Computed values

ordered Zr$_{0.5}$Ti$_{0.5}$Se$_{2}$ (space group P2/m)
functional: vdW-DF2
density of states within about 0.4 eV of the Fermi level: 0.282 states/eV per atom

Mn$_{2}$Fe$_{3}$Co$_{6}$Ge (space group Immm)
functional: DFT (PBEsol)
magnetic moment: 1.94 μB per atom

MgYAu$_{2}$ (space group Fm-3m), cadmium substituting for magnesium, substituted fraction x = 1/8
functional: r2SCAN+SOC
substitution energy: 0.33 eV

Hf$_{2}$VC$_{3}$ (space group I4/mmm), (110) slab, film thickness 9.0 Å
functional: r2SCAN meta-GGA
surface energy: 1.39 J/m²

Au14ZnIn (space group P4/mmm), neutral In interstitial, 32-atom cell
functional: vdW-DF-C09
density of states within about 0.4 eV of the Fermi level: 0.284 states/eV per atom

Na$_{2}$CoSnO$_{4}$ (space group P2/m), bismuth substituting for tin, substituted fraction x = 1/4
functional: DFT-LDA
net spin moment of the cell: 13 μB
largest spin moment on one atom: 2.594 μB

KAsS$_{3}$ (space group P1)
functional: TASK
calculated widest gap near the Fermi level: 2.750 eV
calculated gap between filled and empty levels: 2.750 eV

Pd2AgCu3 (space group P4/mmm), (101) surface, 8.5 Å film
functional: DFT (PBEsol)
density of states within about 0.2 eV of the Fermi level: 0.373 states/eV per atom

In2Ga2SSe3 (space group P3m1)
functional: GW (G0W0 from r2SCAN)
calculated widest gap near the Fermi level: 1.746 eV
calculated gap between filled and empty levels: 1.746 eV

Fe$_{5}$Al$_{2}$ (space group R-3m)
functional: r2SCAN meta-GGA
remark: doubtful: it includes the strain energy of another functional's geometry
formation energy: -0.19 eV per atom

InGa$_{4}$BAs$_{6}$ (space group Pm)
functional: r2SCAN meta-GGA
volume: 22.0 Å³ per atom

NbMo$_{2}$C$_{3}$ (space group P-62c)
functional: HSE06 hybrid DFT
calculated band gap: 0.00 eV

CeNi9Si2 (space group I41/amd), Pt substituting for Ni (12-fold site), 1 in 18
functional: r2SCAN meta-GGA
substitution energy: -0.63 eV

RuIr$_{2}$Co (space group P4/mmm), (110) slab, film thickness 7.5 Å
functional: DFT-LDA
work function: 5.55 eV

IrGaGe$_{2}$ (space group Cmcm), (001) slab, film thickness 11.7 Å
functional: DFT (PBEsol)
surface energy: 0.97 J/m²

YCu2Al2 (space group Fmmm)
functional: PET-OMAD-S (machine-learned potential)
volume: 17.0 Å³ per atom

FeRhNi$_{2}$ (space group I4/mmm), neutral antisite nickel on the iron sublattice, calculated in a cell of 36 atoms
functional: r2SCAN meta-GGA
density of states within about 0.4 eV of the Fermi level: 0.658 states/eV per atom
spin polarisation near the Fermi level: -48.30 %
net spin moment of the cell: 47.79 μB
largest spin moment on one atom: 3.250 μB

HfNiSi$_{3}$ (space group Cmmm), (010) slab, film thickness 10.1 Å
functional: DFT (PBEsol)
surface energy: 1.86 J/m²

Li$_{4}$CuNCl$_{2}$ (space group Immm), (100) slab, film thickness 7.2 Å
functional: DFT (PBEsol)
surface energy: 0.90 J/m²

Pt$_{3}$Cu$_{5}$ (space group Cmmm), lithium substituting for copper (site 1 of 3), substituted fraction x = 1/20
functional: r2SCAN meta-GGA
substitution energy: -0.48 eV

TaSe$_{3}$ (space group P2$_{1}$/m), freestanding sheet, 2 monolayers
functional: DFT-LDA
work function: 5.22 eV

Ca3Mg2Au3 (space group P63/mcm), neutral Au-on-Mg antisite, 32-atom cell
functional: r2SCAN meta-GGA
density of states within about 0.4 eV of the Fermi level: 0.500 states/eV per atom

Lu2ZrO5, (001) film, about 11 Å thick (on the ordered crystal's own axes)
functional: HSE06 hybrid DFT
calculated smallest direct gap: 4.620 eV

CsNa$_{2}$TaS$_{4}$ (space group I-42m)
functional: DFT-LDA
remark: doubtful: it includes the strain energy of another functional's geometry
formation energy: -1.25 eV per atom